{"formula": "gaseous AlBr3(thf)", "case": "name: tribromo(tetrahydrofuran)aluminium", "xc": "ωB97X-D3(BJ)", "largest bromine–aluminum–oxygen bond angle [deg]": 103}